Simulation summary

hybrid DFT (HSE06) predicts that CoPt2NiSi2 (R3m) (+1.5% biaxial strain in the (0001) plane) has a calculated bandgap energy of 0.00 eV. M05 predicts that AuIrSe2 (#166) has a calculated bandgap energy of 2.87 eV. In the lab, unstrained Sc2O3 (Ia-3) shows a band gap of 6.0 eV (approximate). DFT (LDA) predicts that Sc2O3 (#60) (in the unit cell of In2O3) has a calculated bandgap energy of 3.38 eV. AM05 gives Fe3Al2Pb (P-6m2) a calculated bandgap energy of 0.00 eV. RS-DDH predicts that SrCaRuH6 (#216) has a calculated bandgap energy of 4.47 eV. hybrid DFT (HSE06) predicts that K2NaTa3O9 (#164) has a calculated bandgap energy of 3.64 eV. WC predicts that LiNbO2 (P63/mmc) (+2.4% biaxial strain in the (11-20) plane, other dimensions held) has a calculated bandgap energy of 1.44 eV. HISS gives Sc3Tl2InSe6 (C2/m) a calculated bandgap energy of 0.95 eV. hybrid DFT (HSE06) gives IrRhCdIn (#216) a calculated bandgap energy of 0.00 eV. Experiment gives unstrained ZnTe (F-43m) a band gap of 2.26 eV (298 K). DD-RSH-CAM gives ZnTe (biaxial ε∥ = -1%, (001) plane) a calculated bandgap energy of 2.63 eV. HSEsol gives Rh3Pt6Zn2Cd (C2/m) a calculated bandgap energy of 0.00 eV. GW (G0W0 from HSE06) predicts that Cd3Mg3Se5Te (P3m1) has a calculated bandgap energy of 2.38 eV. TPSS gives HgNi (#221) (biaxial ε∥ = -1.5%, (001) plane) a calculated bandgap energy of 0.00 eV. r2SCAN+rVV10 predicts that HfZrPtSe6 (P3m1) (+1% biaxial strain in the (0001) plane) has a calculated bandgap energy of 0.29 eV. hybrid DFT (HSE06) predicts that Ge3Se4 (#55) has a calculated bandgap energy of 0.00 eV. r2SCAN+SOC predicts that ScLa2Y (#119) has a calculated bandgap energy of 0.00 eV.